compound, symmetry, system, method, δ(Sn) relative to CaSnO3 or SnO2 [mm/s], Sn quadrupole splitting [mm/s], Sn-site Vzz [×10²¹ V/m²], EFG asymmetry parameter η at the Sn site
SnRh2Sc3, P4/mmm, 119Sn Mössbauer spectrum, DFT (r2SCAN), 1.97, 1.42, -17.1, 0.00
SnCrRbTe3, P21/m, 119Sn Mössbauer spectrum, r2SCAN+rVV10, 2.71, 0.75, -9.02, 0.08